Simulation summary

Calculations on SnP (tin monophosphide) in I4mm ((100) top surface, current in that plane and perpendicular to [010], single crystal with fully diffuse surfaces) with r2SCAN + a Boltzmann size-effect model (remark: not checked against measurements; its bulk resistivity comes from a calculation that missed its lab check) yield a square-wire resistivity at 295 K (5 nm wide) of 297 μΩ cm, a square-wire resistivity at 295 K (10 nm wide) of 170 μΩ cm and a square-wire resistivity at 295 K (20 nm wide) of 107 μΩ cm. Calculations on Pt2Al3 in P-3m1 ((11-20) top surface, current in that plane and perpendicular to [0001], single crystal with fully diffuse surfaces) with r2SCAN + a Boltzmann size-effect model (remark: not checked against measurements; its bulk resistivity comes from a calculation that missed its lab check) yield a square-wire resistivity at 295 K (5 nm wide) of 30.3 μΩ cm, a square-wire resistivity at 295 K (10 nm wide) of 17.8 μΩ cm and a square-wire resistivity at 295 K (20 nm wide) of 11.3 μΩ cm. Calculations on CaCu5-type SrCu5 (averaged over orientations, single crystal with fully diffuse surfaces) with r2SCAN + a Boltzmann size-effect model (remark: not checked against measurements; its bulk resistivity comes from a calculation that missed its lab check) yield a square-wire resistivity at 295 K (5 nm wide) of 36.8 μΩ cm, a square-wire resistivity at 295 K (10 nm wide) of 24.1 μΩ cm, a square-wire resistivity at 295 K (20 nm wide) of 17.5 μΩ cm and a square-wire resistivity at 295 K (50 nm wide) of 13.6 μΩ cm. With r2SCAN + a Boltzmann size-effect model, we obtain for LaPd in Cmcm ((011) top surface, current in that plane and perpendicular to [100], single crystal with fully diffuse surfaces) (remark: not checked against measurements; its bulk resistivity comes from a calculation that missed its lab check) a square-wire resistivity at 295 K (5 nm wide) of 59.5 μΩ cm, a square-wire resistivity at 295 K (10 nm wide) of 43.3 μΩ cm and a square-wire resistivity at 295 K (20 nm wide) of 35.5 μΩ cm. Calculations on Li2PdIn in F-43m (averaged over orientations, single crystal with fully diffuse surfaces) with r2SCAN + spin-orbit coupling + a Boltzmann size-effect model (remark: not checked against measurements; its bulk resistivity comes from a calculation that missed its lab check) yield a square-wire resistivity at 295 K (5 nm wide) of 25.9 μΩ cm, a square-wire resistivity at 295 K (10 nm wide) of 17.1 μΩ cm, a square-wire resistivity at 295 K (20 nm wide) of 12.6 μΩ cm and a square-wire resistivity at 295 K (50 nm wide) of 9.96 μΩ cm. Calculations on Sc3MgRu2 in P4/mmm ((110) top surface, current along [1-10], single crystal with fully diffuse surfaces) with r2SCAN + a Boltzmann size-effect model (remark: not checked against measurements; its bulk resistivity comes from a calculation that missed its lab check) yield a square-wire resistivity at 295 K (5 nm wide) of 38.8 μΩ cm, a square-wire resistivity at 295 K (10 nm wide) of 25.4 μΩ cm and a square-wire resistivity at 295 K (20 nm wide) of 18.7 μΩ cm. With r2SCAN + spin-orbit coupling + a Boltzmann size-effect model, we obtain for Rh in Fm-3m (averaged over orientations, single crystal with fully diffuse surfaces) (remark: not checked against measurements) a square-wire resistivity at 295 K (5 nm wide) of 11.2 μΩ cm, a square-wire resistivity at 295 K (10 nm wide) of 7.93 μΩ cm, a square-wire resistivity at 295 K (20 nm wide) of 6.28 μΩ cm and a square-wire resistivity at 295 K (50 nm wide) of 5.35 μΩ cm. Calculations on ZrSi2-type LuGe2 (averaged over orientations, single crystal with fully diffuse surfaces) with r2SCAN + spin-orbit coupling + a Boltzmann size-effect model (remark: not checked against measurements; its bulk resistivity comes from a calculation that missed its lab check) yield a square-wire resistivity at 295 K (5 nm wide) of 59.7 μΩ cm, a square-wire resistivity at 295 K (10 nm wide) of 43.7 μΩ cm, a square-wire resistivity at 295 K (20 nm wide) of 35.8 μΩ cm and a square-wire resistivity at 295 K (50 nm wide) of 31.5 μΩ cm.